DFT results

When KNbO3 (space group Pm-3m) (-0.75% biaxial strain in the (110) plane) is calculated with PBE, the ρ is 4.630 g/cc, the mean nearest-neighbour distance is 2.168 Å, the shortest Nb–neighbor distance in the first coordination shell is 1.998 Å, the maximum distance from Nb to its first-shell neighbors is 2.010 Å and the (110) out-of-plane strain is 0.495 %. Experimentally, unstrained KNbO3 (cubic perovskite, Pm-3m) has a density of 4.634 g/cm³ (calculated from crystal structure). When ordered YGaAl₀.₅In₀.₅N₃ (space group P1) ([001] axis strained uniaxially by -0.75%) is calculated with LDA, the a is 5.250 Å, the b lattice parameter is 5.917 Å, the lattice parameter c is 5.890 Å, the ρ is 5.659 g/cc, the mean nearest-neighbour distance is 1.973 Å and the shortest Y–neighbor distance in the first coordination shell is 2.208 Å. We ran PBEsol on ordered Sn₀.₅Ge₀.₅O₂ (space group P321) (at 0.5 GPa) (remark: doubtful: two programs disagree under PBEsol) and found that its hole effective mass (harmonic mean over directions) is 1.665 m₀. When ordered W₀.₅Mo₀.₅O₃ (space group P4mm) is calculated with r2SCAN (remark: doubtful), the hole effective mass (harmonic mean over directions) is 1.617 m₀.